{"formula": "Si-doped layered hexagonal Al0.75Sc0.25N with charge-compensating cation vacancies (Si on 6.25%, vacancies on 2.08% of cation sites), layers held flat", "case": "clamped to the wurtzite phase's (0001) plane at +1% biaxial strain, one quasi-random Al32Sc12Si3N48 cell", "xc": "HSE06 on r2SCAN+rVV10 geometries", "remark": "not checked against measurements", "anion-aligned VBM shift from the wurtzite film [eV]": 0.63, "anion-aligned CBM shift from the wurtzite film [eV]": -0.31}
{"formula": "layered hexagonal GaN doped with 33.3 cat% Gd, held flat", "case": "clamped to the wurtzite phase's (0001) plane at +3% biaxial strain, one quasi-random Ga32Gd16N48 cell", "xc": "HSE06 on r2SCAN+rVV10 geometries", "remark": "not checked against measurements; 4f levels left out", "anion-aligned VBM shift from the wurtzite film [eV]": 0.45, "anion-aligned CBM shift from the wurtzite film [eV]": 0.11}
{"formula": "layered hexagonal ZnO doped with 8.33 cat% Ca, held flat", "case": "clamped to the wurtzite phase's (0001) plane at +3% biaxial strain, one quasi-random Zn44Ca4O48 cell", "xc": "HSE06 on r2SCAN+rVV10 geometries", "remark": "not checked against measurements", "anion-aligned VBM shift from the wurtzite film [eV]": 0.05, "anion-aligned CBM shift from the wurtzite film [eV]": 0.34}